The ligand transfer F* + Hhfac → hfac* + HF, which hands hfac to a top Ca atom (originally bonded to 7 F) on CaF2(111) (1.52 nm² cell) was studied in r2SCAN+rVV10 (remark: this method missed its lab check on barriers; a higher saddle may lie on the way; a lower path may exist; no saddle was found), where its overall barrier (largest rise from any state to a later one, desorption included) equals 1.05 eV.

The etch step (*O)3Si(OH) + HF(g) + NH3(g) → (*O)2SiF(OH) + *OH + NH3(g) (HF breaking the Si-O back bond, with NH3 as the proton's relay) on hydroxylated α-cristobalite SiO2(101) surface with a single-silanol density of 4.9 OH/nm² (1.63 nm^2 surface supercell) was studied in ωB97M-V//r2SCAN+rVV10 with a CCSD(T) cluster correction (remark: r2SCAN+rVV10 missed its lab check on barriers; a barrierless path may exist; a better way to the gas may need less; a higher saddle may lie on the way; other bonds change too; the saddle covers only a later part of the step), where its overall barrier (largest rise from any state to a later one, desorption included) equals 1.51 eV.

The reaction O-H* + Sn(iPr)(NMe2)3 → O-Sn(iPr)(NMe2)2* + HNMe2 (first ligand exchange) on hydroxylated α-Al2O3(0001) surface with 15.3 nm⁻² of bridging OH (slab area 1.37 nm² per cell) was studied in RPBE//r2SCAN+rVV10 (remark: r2SCAN+rVV10 missed its lab check on barriers; includes a rearrangement after desorption; the saddle may be that of another motion), where its overall barrier (largest rise from any state to a later one, desorption included) equals 1.85 eV.

Within r2SCAN+rVV10, the reaction S-H* + SiH3(NiPr2) → S-SiH3* + HNiPr2 (first ligand exchange) on zinc-blende ZnS(110), with one H2S for each top Zn, a third of them split into SH and H (1.22 nm² cell) (remark: this method missed its lab check on barriers; a barrierless path may exist; a lower path may exist; the path ends above the lowest product, and the step's own rise may be far lower; the reference surface relaxed to a lower form) is found to have an overall barrier (largest rise from any state to a later one, desorption included) of 1.19 eV.

The etch step (*Ge)Si(OH)3 + H(g) → *Ge• + SiH(OH)3(g) (H• breaking the last Si-Ge back bond, from the Si side) on Ge(111) terminated with one H per outermost Ge atom (1.25 nm^2 surface supercell) was studied in HSE06-D3(BJ)//r2SCAN+rVV10 with a ωB97M-V cluster correction (remark: r2SCAN+rVV10 missed its lab check on barriers; no saddle was found; semilocal DFT tends to lower or remove radicals' barriers), where its overall barrier (largest rise from any state to a later one, desorption included) equals 0.31 eV.

Within BEEF-vdW on rescaled rev-vdW-DF2 geometries, outward diffusion of O at the Pt(111) surface (the most weakly bound atom of an adsorbed layer of 10.6 O atoms/nm² (5 per cell), with the others left on the surface, from its most stable site up to 2.15 Å deep to that on the surface) (remark: not checked against measurements; the layer reconstructs the surface, and other reconstructions may be lower) is found to have an overall barrier (without zero-point energy) of 0.87 eV.

Within RPBE on rescaled rev-vdW-DF2 geometries, inward diffusion of F at the Al/Co-terminated CoAl(110) surface (the most weakly bound atom of an adsorbed layer of 4.4 F atoms/nm² (3 per cell), with the others left on the surface, from its most stable site on the surface to that up to 2.15 Å deep) (remark: not checked against measurements) is found to have an overall barrier (without zero-point energy) of 4.56 eV.

Within r2SCAN+rVV10 on rescaled rev-vdW-DF2 geometries, inward diffusion of N at the stepped Mo(321) surface (the most weakly bound atom of an adsorbed layer of 10.8 N atoms/nm² (6 per cell), with the others left on the surface, from its most stable site on the surface to that up to 2.15 Å deep) (remark: not checked against measurements; a whole plane shifted sideways, so it may depend on the slab's size) is found to have an overall barrier (without zero-point energy) of 2.18 eV.